PBE gives BaLa3P3S [P-6m2] a computed Eg (direct) of 1.170 eV.
HSE06@PBE gives LiBS2 [P3m1] (+2% uniaxial strain along [0001], other dimensions held) a computed Eg (direct) of 2.395 eV.